Task: estimate the PBE result for GeN2OSi (Cm, no. 8).
Answer: lattice parameter a 5.675 Å, b lattice parameter 9.169 Å, c lattice constant 5.034 Å, density 3.671 g/cc, mean nearest-neighbour distance 1.721 Å and conventional unit cell angle β 90.52 °

Task: estimate the rev-vdW-DF2 result for ordered SnCdSe0.5Te1.5 (Pmm2, no. 25).
Answer: lattice parameter a 4.319 Å, b lattice parameter 12.34 Å, c lattice constant 4.339 Å, density 6.635 g/cc, mean nearest-neighbour distance 2.996 Å and minimum first-shell distance around Sn 2.912 Å